{"formula": "AgHfSc(110) slab", "sg": "Pnma, no. 62", "case": "t_film = 8.5 Å", "xc": "PET-OMAD-S (machine-learned potential)", "surface energy [J/m2]": 1.71}
{"formula": "AlCuRh₂(110) slab", "sg": "Fm3̄m, no. 225", "case": "t_film = 8.3 Å", "xc": "hybrid DFT (HSE06)", "remark": "doubtful: it includes the strain energy of another functional's geometry", "surface energy [J/m2]": 2.02}
{"formula": "NbTi(110) slab", "sg": "P4/mmm, no. 123", "case": "t_film = 12.1 Å", "xc": "DFT-PBEsol", "surface energy [J/m2]": 2.15}
{"formula": "MoNb₂(100) slab", "sg": "I4/mmm, no. 139", "case": "t_film = 8.0 Å", "xc": "DFT-PBEsol", "surface energy [J/m2]": 3.09}
{"formula": "PtSbTe(001) slab", "sg": "P2₁3, no. 198", "case": "t_film = 9.8 Å", "xc": "DFT-PBEsol", "surface energy [J/m2]": 0.51}
{"formula": "WMo3", "sg": "Fm-3m", "case": "(110) surface, 6.7 Å film", "xc": "DFT-PBEsol", "surface energy [J/m2]": 3.34}
{"formula": "Au₂Sn₃(0001) slab", "sg": "P6₃/mmc, no. 194", "case": "t_film = 13.1 Å", "xc": "PET-MAD-S 1.6 (machine-learned potential)", "surface energy [J/m2]": 0.64}
{"formula": "V3Cu", "sg": "Cmmm", "case": "(010) surface, 7.8 Å film", "xc": "HISS", "remark": "doubtful: it includes the strain energy of another functional's geometry", "surface energy [J/m2]": 2.44}
{"formula": "B₄NbTi₂(100) slab", "sg": "Immm, no. 71", "case": "t_film = 7.6 Å", "xc": "HSE12+SOC", "remark": "doubtful: it includes the strain energy of another functional's geometry", "surface energy [J/m2]": 3.76}
{"formula": "MgO₅Si₂(001) slab", "sg": "Cmcm, no. 63", "case": "t_film = 14.4 Å", "xc": "r²SCAN+D3(BJ)-ATM", "surface energy [J/m2]": 1.08}
{"formula": "Cu₂Pt(101̄0) slab", "sg": "P3̄m1, no. 164", "case": "t_film = 9.2 Å", "xc": "PET-MAD-S 1.6 (machine-learned potential)", "surface energy [J/m2]": 1.88}
{"formula": "Sc3BiTe2", "sg": "Immm", "case": "(001) surface, 6.2 Å film", "xc": "vdW-DF3-opt2", "surface energy [J/m2]": 0.89}
{"formula": "NbTaW₂(110) slab", "sg": "P4/mmm, no. 123", "case": "t_film = 4.5 Å", "xc": "DFT-PBEsol", "surface energy [J/m2]": 3.09}
{"formula": "Pd₃RuSc₄(110) slab", "sg": "P4/mmm, no. 123", "case": "t_film = 9.1 Å", "xc": "hybrid DFT (HSE06)", "remark": "doubtful: it includes the strain energy of another functional's geometry", "surface energy [J/m2]": 1.52}
{"formula": "Ge₂NbSi₂W(100) slab", "sg": "C2/m, no. 12", "case": "t_film = 16.3 Å", "xc": "optB88-vdW", "remark": "doubtful: it includes the strain energy of another functional's geometry", "surface energy [J/m2]": 1.60}
{"formula": "AlCo₂Mo(110) slab", "sg": "Fm3̄m, no. 225", "case": "t_film = 4.1 Å", "xc": "DFT (r2SCAN)", "surface energy [J/m2]": 2.48}
{"formula": "CdSSeZn(110) slab", "sg": "Pmn2₁, no. 31", "case": "t_film = 14.0 Å", "xc": "hybrid DFT (HSE06)", "surface energy [J/m2]": 0.34}
{"formula": "AuPd₂Sn₄(101̄1) slab", "sg": "R3̄m, no. 166", "case": "t_film = 11.2 Å", "xc": "hybrid DFT (HSE06)", "remark": "doubtful: it includes the strain energy of another functional's geometry", "surface energy [J/m2]": 0.65}
{"formula": "HgNa₄P₂(112̄0) slab", "sg": "R3̄m, no. 166", "case": "t_film = 9.9 Å", "xc": "MACE-MPA-0 (machine-learned potential)", "surface energy [J/m2]": 0.42}
{"formula": "α-Ga2O3", "sg": "R-3c", "case": "(0001) surface, 4.5 Å film", "xc": "DFT (LDA)", "surface energy [J/m2]": 1.42}
{"formula": "Ni₃SbSn₂(110) slab", "sg": "Cmcm, no. 63", "case": "t_film = 11.8 Å", "xc": "DFT (r2SCAN)", "surface energy [J/m2]": 1.29}
{"formula": "Ag₂S₃Si(100) slab", "sg": "Cmc2₁, no. 36", "case": "t_film = 5.7 Å", "xc": "DFT (LDA)", "remark": "doubtful: it includes the strain energy of another functional's geometry", "surface energy [J/m2]": 0.29}
{"formula": "ScTa2Ru", "sg": "Immm", "case": "(010) surface, 6.7 Å film", "xc": "HISS", "remark": "doubtful: it includes the strain energy of another functional's geometry", "surface energy [J/m2]": 2.50}
{"formula": "MgInBr3", "sg": "Pnma", "case": "(010) surface, 7.8 Å film", "xc": "SOGGA", "remark": "doubtful: it includes the strain energy of another functional's geometry", "surface energy [J/m2]": 0.20}
{"formula": "CMo₂Ta(112̄0) slab", "sg": "P6₃/mmc, no. 194", "case": "t_film = 7.5 Å", "xc": "hybrid DFT (HSE06)", "remark": "doubtful: it includes the strain energy of another functional's geometry", "surface energy [J/m2]": 3.03}
{"formula": "Al₂AsIn₃Sb₄(100) slab", "sg": "I4̄m2, no. 119", "case": "t_film = 4.5 Å", "xc": "WC", "remark": "doubtful: it includes the strain energy of another functional's geometry", "surface energy [J/m2]": 0.46}
{"formula": "BaBiCuSe₃(010) slab", "sg": "P2₁/m, no. 11", "case": "t_film = 10.4 Å", "xc": "DFT-PBEsol", "surface energy [J/m2]": 0.53}
{"formula": "Cu₃Ni₄Zn(100) slab", "sg": "I4/mmm, no. 139", "case": "t_film = 9.9 Å", "xc": "HISS", "remark": "doubtful: it includes the strain energy of another functional's geometry", "surface energy [J/m2]": 1.77}
{"formula": "Br₂In(001) slab", "sg": "Pnna, no. 52", "case": "t_film = 15.5 Å", "xc": "MS1", "remark": "doubtful: it includes the strain energy of another functional's geometry", "surface energy [J/m2]": 0.03}
{"formula": "O₃PdSr₂(010) slab", "sg": "Immm, no. 71", "case": "t_film = 8.0 Å", "xc": "DFT-PBEsol", "surface energy [J/m2]": 1.19}
{"formula": "PPd₄Si(110) slab", "sg": "I4₁/amd, no. 141", "case": "t_film = 8.0 Å", "xc": "DFT (r2SCAN)", "surface energy [J/m2]": 1.06}
{"formula": "ThCd2", "sg": "P6/mmm", "case": "(11-20) surface, 12.5 Å film", "xc": "hybrid DFT (HSE06)", "remark": "doubtful: it includes the strain energy of another functional's geometry", "surface energy [J/m2]": 0.96}